DFT results

At the r2SCAN level, Sr2PdAl2 [C2/c] shows a volume of 27.1 Å3/atom.
At the r2SCAN level, Ca5AgAl2 [I4/mcm] shows a volume of 30.8 Å3/atom.